First-principles data

amorphous Al2O3 with 7.2×10¹⁴ OH/cm², phenol adsorbed, 1.11 nm² surface unit cell
functional: rev-vdW-DF2//r2SCAN+rVV10
remark: not checked against measurements; includes a surface proton's move; one patch of a glass that a learned potential made; the slab has a lower form
E_ads of the molecule (negative = bound): -1.18 eV